First-principles data

Pt6Ge2Si (P31m), neutral Si on the Pt site (SiPt) (11-fold site), 27-site supercell, all Δμ = 0 relative to the elemental phases | vdW-DF-cx (remark: doubtful: it includes the strain energy of another functional's geometry) | formation energy 1.15 eV
Cs2PdHgI6 (I4/mmm), neutral Hg vacancy (VHg), 40-site supercell, all Δμ = 0 relative to the elemental phases | DFT (r2SCAN) (remark: doubtful: it includes the strain energy of another functional's geometry) | formation energy 1.74 eV
ordered MoSe1.5Te0.5 (Pmn2_1), neutral Te on the Se site (TeSe) (site 2 of 3), 24-site supercell, all Δμ = 0 relative to the elemental phases | DFT (LDA) (remark: doubtful: it includes the strain energy of another functional's geometry) | formation energy 0.68 eV
ordered Sc0.5Al0.5N (C2/m), neutral Al on the Sc site (AlSc) (site 1 of 2), 24-site supercell, all Δμ = 0 relative to the elemental phases | DFT-PBEsol | formation energy 1.36 eV
ScAl3O6 (R3), neutral O vacancy (VO) (site 2 of 2), 40-site supercell, all Δμ = 0 relative to the elemental phases | MACE-MPA-0 (machine-learned potential) | formation energy 7.01 eV
InGaN2 (P3m1), neutral Ga vacancy (site 1 of 2), 32-atom cell, from the pure elements | PET-OMat-S (machine-learned potential) | formation energy 6.16 eV
Ge2As2Te5 (P-3m1), neutral Ge vacancy (VGe), 36-site supercell, all Δμ = 0 relative to the elemental phases | DFT (LDA) (remark: doubtful) | formation energy 0.35 eV
Ta2W (P4/mmm), neutral Ta vacancy (VTa) (next to 8 W), W-rich environment, 24 atoms per supercell | MACE-MPA-0 (machine-learned potential) | formation energy 4.55 eV
ordered Ga0.4Al0.6As (P1), neutral Ga vacancy (VGa) (site 1 of 2), 30-site supercell, all Δμ = 0 relative to the elemental phases | DFT-PBEsol | formation energy 3.40 eV
HfReSi (P31m), neutral Hf vacancy (VHf), 27-site supercell, all Δμ = 0 relative to the elemental phases | vdW-DF-cx (remark: doubtful: it includes the strain energy of another functional's geometry) | formation energy 5.51 eV
orthorhombic MgSiN2, neutral Mg self-interstitial (Mg_i), 32-site supercell, all Δμ = 0 relative to the elemental phases | PET-OMat-S+D3(BJ) (machine-learned potential) | formation energy 7.21 eV
wolframite-type InTaO4, neutral In vacancy (VIn), 24-site supercell, all Δμ = 0 relative to the elemental phases | MACE-MPA-0+D3(BJ) (machine-learned potential) | formation energy 9.36 eV